{"formula": "AuTlSe2(100)", "sg": "I-4m2", "case": "film thickness 9.2 Å", "xc": "DFT (PBEsol)", "work function Φ [eV]": 4.6}
{"formula": "Pb2SSe(11-20)", "sg": "R-3m", "case": "film thickness 8.6 Å", "xc": "DFT (PBEsol)", "ionization potential (IP) [eV]": 4.7}
{"formula": "KMgNiO6I", "sg": "P312", "case": "(11-20) surface, 10.4 Å film", "xc": "DFT (PBEsol)", "remark": "doubtful", "surface formation energy [J/m^2]": 0.5}
{"formula": "Hf2SnGeO8", "sg": "Immm", "case": "neutral V_O defect (next to 1 Ge, 1 Hf and 1 Sn), supercell size: 36 atoms, reference: pure elements", "xc": "MACE-MPA-0 (machine-learned potential)", "ΔE_f [eV]": 4.2}
{"formula": "Ti3MoSi4", "sg": "Pmmm", "case": "Fe_Mo defect, at a (010) biaxial strain of -1.5% (ordered structure's axes), site fraction 1/4", "xc": "r2SCAN meta-GGA", "substitution energy [eV]": 0.5}
{"formula": "cubic K2SiF6(110)", "case": "film thickness 11.7 Å", "xc": "HSE06@PBE", "E_vac − E_CBM [eV]": 1.3}
{"formula": "InGa3Se3S", "sg": "P3m1", "case": "Ge_Ga defect (next to 1 Ga and 3 S), on 1 of 12 sublattice sites", "xc": "PBE+D3(BJ)", "remark": "doubtful: the moment doesn't fit the electron count, so bands are partly filled on this k-mesh", "net spin magnetic moment per cell [μB]": 0.556, "largest local magnetic moment (spin contribution) [μB]": 0.077}
{"formula": "CuPt-ordered AlGaAs2(11-20)", "case": "film thickness 6.1 Å", "xc": "DFT (PBE)", "calculated minimum direct band gap [eV]": 0.527}
{"formula": "cubic Laves phase HfZn2", "case": "vanadium on the Hf site, on 1 of 8 sublattice sites", "xc": "DFT (PBEsol)", "unit-cell edge length a [Å]": 7.194, "mean dopant-site bond length (CN = 16) [Å]": 2.990, "volume change per atom [%]": -1.612}
{"formula": "Al5PAs4(100)", "sg": "I-4", "case": "film thickness 13.4 Å", "xc": "DFT-LDA", "E_vac − E_CBM [eV]": 4.5}
{"formula": "hexagonal Na3Bi", "sg": "P63/mmc", "case": "(0001) surface, 14.4 Å film", "xc": "WC", "remark": "doubtful: it includes the strain energy of another functional's geometry", "surface formation energy [J/m^2]": 0.3}
{"formula": "ZrPtSSe3", "sg": "P3m1", "case": "neutral V_Zr defect, supercell of 24 atoms", "xc": "DFT-LDA", "density of states within about 0.4 eV of the Fermi energy [states/eV per atom]": 0.435}
{"formula": "GaS", "sg": "R3m", "case": "free-standing 2D crystal, 3-layer-thick film", "xc": "PBE+D3(BJ)", "E_vac − E_CBM [eV]": 3.9}
{"formula": "HfTiN(100)", "sg": "Cmmm", "case": "film thickness 13.9 Å", "xc": "DFT-LDA", "remark": "doubtful: it includes the strain energy of another functional's geometry", "surface formation energy [J/m^2]": 2.4}
{"formula": "Ba2ZrTiO6", "sg": "Fm-3m", "case": "N substituting for O, 1 in 24", "xc": "vdW-DF2", "remark": "doubtful: it includes the strain energy of another functional's geometry", "substitution energy [eV]": 5.2}
{"formula": "wurtzite ZnO(11-20)", "sg": "P63mc", "case": "film thickness 4.9 Å", "xc": "MACE-MPA-0+D3(BJ) (machine-learned potential)", "surface formation energy [J/m^2]": 1.3}
{"formula": "NiMg", "sg": "Pm-3m", "case": "Au substituting for Ni, 1 in 16", "xc": "RPBE", "density of states within about 0.4 eV of the Fermi energy [states/eV per atom]": 0.493}
{"formula": "beta-PtI2(001)", "sg": "P21/c", "case": "film thickness 10.0 Å", "xc": "DFT (PBEsol)", "surface formation energy [J/m^2]": 0.5}
{"formula": "YScO3(11-20)", "sg": "R3c", "case": "film thickness 11.1 Å", "xc": "DFT (PBEsol)", "surface formation energy [J/m^2]": 1.3}
{"formula": "SnPb2CGe2(100)", "sg": "I-4m2", "case": "film thickness 8.3 Å", "xc": "rev-vdW-DF2", "remark": "doubtful", "density of states within about 0.2 eV of the Fermi energy [states/eV per atom]": 0.294}
{"formula": "TiSeTe", "sg": "R3m", "case": "free-standing 2D crystal, 3-layer-thick film", "xc": "PBE+D3(BJ)", "work function Φ [eV]": 5.3}
{"formula": "low cristobalite (SiO2)", "case": "(101) surface plane, film thickness 8.0 Å", "xc": "r2SCAN+D4", "E_vac − E_CBM [eV]": 2.8, "lab value": "SiO2 (amorphous): electron affinity 0.9 eV (300 K, approximate)"}
{"formula": "Mg2CdZnO4(11-20)", "sg": "R3m", "case": "film thickness 7.8 Å", "xc": "DFT (PBE)", "nearest-neighbor distance averaged over all atoms [Å]": 1.982, "slab thickness d between the centres of the outermost atoms [Å]": 8.368, "shortest interatomic distance d_min [Å]": 1.786}
{"formula": "CuGaS2(11-20)", "sg": "P3m1", "case": "film thickness 3.7 Å", "xc": "DFT (PBEsol)", "nearest-neighbor distance averaged over all atoms [Å]": 2.192, "slab thickness d between the centres of the outermost atoms [Å]": 2.565, "shortest interatomic distance d_min [Å]": 2.169}
{"formula": "ZrTi3NbN5", "sg": "I4mm", "xc": "DFT (PBEsol)", "density of states within about 0.4 eV of the Fermi energy [states/eV per atom]": 0.403}
{"formula": "CoNi2Si6(11-20)", "sg": "P-3m1", "case": "film thickness 7.6 Å", "xc": "DFT (PBE)", "nearest-neighbor distance averaged over all atoms [Å]": 2.323, "slab thickness d between the centres of the outermost atoms [Å]": 5.828, "shortest interatomic distance d_min [Å]": 2.290}
{"formula": "CaCdGeP2(11-20)", "sg": "P63mc", "case": "film thickness 4.0 Å", "xc": "DFT (PBE)", "ionization potential (IP) [eV]": 4.4}
{"formula": "ZnMgSeTe", "sg": "P3m1", "case": "neutral Mg_Zn defect, supercell of 36 atoms", "xc": "DFT (PBE)", "average displacement of first-nearest-neighbor atoms away from the defect site [Å]": 0.085, "maximum displacement of a host atom from its unrelaxed position [Å]": 0.094}
{"formula": "In2AlAs3(11-20)", "sg": "P3m1", "case": "film thickness 8.5 Å", "xc": "HSE06 hybrid DFT", "calculated electronic band gap [eV]": 1.7}
{"formula": "RuNiGe2", "sg": "Pmn21", "xc": "DFT (PBEsol)", "average volume per atom [Å3/atom]": 14}
{"formula": "schafarzikite-type ZnSb2O4", "case": "neutral V_O defect (next to 2 Sb and 1 Zn), supercell size: 28 atoms, reference: pure elements", "xc": "DFT (PBE)", "ΔE_f [eV]": 3.3}
{"formula": "Hf4CN3", "sg": "Pm-3m", "case": "neutral V_C defect, supercell size: 32 atoms, reference: pure elements", "xc": "PET-OMat-S (machine-learned potential)", "ΔE_f [eV]": 1.9}